compound  symmetry  case  functional  remark  result
MgNa2SiSe4  I-42m  -  HSE06  -  calculated band gap 2.48 eV
D022-MgAl₃  I4/mmm  -  r²SCAN  -  C13 51.91 GPa; C33 117.7 GPa; C44 45.51 GPa; Poisson's ratio (Voigt–Reuss–Hill average) 0.270; polycrystalline longitudinal sound velocity 7.162 km/s; isotropic aggregate VS 4.022 km/s
Ti₄ZnSiC₂  P6̄m2  -  PET-OMat-S (machine-learned potential)  -  C44 73.48 GPa; Poisson's ratio (Voigt–Reuss–Hill average) 0.238; polycrystalline longitudinal sound velocity 7.239 km/s; isotropic aggregate VS 4.246 km/s; elastic-constant Debye temperature TD 589.7 K
Sc₂In₂C  R3̄m  -  r²SCAN  -  theoretical density 5.451 g cm⁻³; ⟨dNN⟩ 2.503 Å; cell length a 3.360 Å; unit-cell parameter c 30.99 Å; ⟨dNN⟩ (Sc site, 3-fold coordination) 2.287 Å
HgZn3Se3Te  R3m  -  PBEsol  -  lowest optical-branch frequency at the BZ center (negative for an imaginary mode) 24.62 cm-1
VMnCo₄Ga₂  R3̄m  under biaxial strain of +3% in the (0001) plane, other dimensions fixed  r²SCAN  doubtful  electronic DOS in a window of about ±0.4 eV centered on the Fermi energy 0.637 states/eV per atom; near-EF spin polarization 11.10 %; largest local spin magnetic moment μ_spin 3.479 μB; elastic strain energy 27.84 meV per atom; avg. in-plane stress (+ = tension) 11.60 GPa
C₆H₁₈Cr₂N₁₂  R3̄  at a pressure of 1 GPa  DD-RSH-CAM  -  calculated band gap 7.88 eV
Sc₆C  P3̄1m  -  LDA  -  electronic DOS in a window of about ±0.2 eV centered on the Fermi energy 1.670 states/eV per atom
Cd₃Zn₂Se₃Te₂  Cm  under uniaxial strain of -1.5% in the [100] direction  r²SCAN  -  cell length a 22.22 Å; length of lattice vector b 4.320 Å; unit-cell parameter c 6.148 Å; theoretical density 5.600 g cm⁻³; ⟨dNN⟩ 2.566 Å; shortest bond length from Se to its first coordination sphere 2.451 Å
Ag9Cu  C2/m  -  PBEsol  -  V/N 16.1 Å³/atom
Ga2Al4P3Sb3  P-4m2  P-4m2 order with 22% unlike pairs  PET-MAD-S 1.6 (machine-learned potential)  -  Voigt–Reuss–Hill shear modulus 35.88 GPa; Young's modulus (Voigt–Reuss–Hill average) 90.34 GPa; C11 116.7 GPa; C12 24.31 GPa; C13 45.62 GPa; C33 97.61 GPa
Rh3PtCu3  R3m  -  PBEsol  -  formation energy per atom 0.05 eV per atom